First-principles data

In4Al3P4Bi3 (space group R3m) / PET-MAD-S 1.6 (machine-learned potential) (remark: without LO-TO splitting) / highest Γ-point phonon frequency: 439 cm⁻¹
La2TaNb3Rh4 (space group C222) / SG4 / density of states within about 0.2 eV of the Fermi energy: 0.646 states/eV per atom
Ag2GeS3 (space group Cc), +1% biaxial strain in the (010) plane, other dimensions held / HSE (remark: without LO-TO splitting) / highest Γ-point phonon frequency: 418 cm⁻¹
hexagonal FeTe (space group P63/mmc) / GGA-PBEsol / net magnetization: 0.73 μB per atom
SrSnO3 (space group Imma) / EV93 / direction-averaged optical dielectric constant: 4.086 / zero-frequency electronic refractive index (directional average): 2.021
Ti2WIn (space group P4/mmm), +3% axial strain in the [110] direction / PET-OMat-S (machine-learned potential) / total energy per atom referenced to zero strain: 9.398 meV atom⁻¹ / σ_uniaxial (tensile > 0): 5.620 GPa
Zn6S2Te3Se (space group P1) / SevenNet-l3i5+D3(BJ) (machine-learned potential) / cell volume per atom: 24.2 Å³ per atom
K5ClI4 (space group Immm) / HSE / maximum zone-centre vibrational frequency of the computational cell: 140.0 cm⁻¹